{"compound": "ZrHfO4", "space_group": "No. 7", "system": "nearest-neighbor Ga_Hf–Y_Zr pair, polar orthorhombic phase, Hf and Zr in alternate (001) planes, charge -1, spin 1/2, about C1 symmetry, nucleus: Zr with 7 O at 2.00 to 2.30 Å, 3.15 Å from the atom with the most spin", "method": "HSE06", "remark": "this charge is never the stable one; the isotropic part is numerically unsure by about 3 MHz; the isotropic part lacks core polarization", "isotropic ⁹¹Zr HFCC [MHz]": 2.24}
{"compound": "monoclinic ZrO2", "space_group": "P21/c", "system": "Nb on Zr's site next to a vacancy of O, charge -2, spin 1/2, on the O site with 4 Zr at a mean 2.21 Å, about C1 symmetry, nucleus: Zr with 7 O at 2.05 to 2.28 Å, 3.47 Å from the atom with the most spin", "method": "DD-PBE0 on HSE06 geometries", "remark": "hardly checked against measurements for such a metal; the isotropic part is numerically unsure by about 3 MHz; the isotropic part lacks core polarization", "isotropic ⁹¹Zr HFCC [MHz]": -8.79}